First-principles data

formula  case  theory  remark  IP [eV]
MoSTe  sheet  rSCAN  doubtful  6.16